DFT results

| Formula | Symmetry | Case | observed | Functional | Remark | Result |
|---|---|---|---|---|---|---|
| hexagonal Mn₂PBr | No. 187 | on the lattice of Cu2PBr | - | rev-vdW-DF2 | - | magnetization M 1.5 μB per atom |
| cubic palladium diselenide | No. 205 | - | - | PBE | - | density of states within about 0.4 eV of the Fermi energy 0.565 states/eV per atom |
| TiMoS₄ | - | nanosheet | - | r2SCAN | doubtful: it includes the strain energy of another functional's geometry | formation energy per atom -1.1 eV per atom |
| rock-salt InN | Fm-3m | - | bulk modulus = 170 GPa (rocksalt) | r2SCAN | - | K0 186 GPa |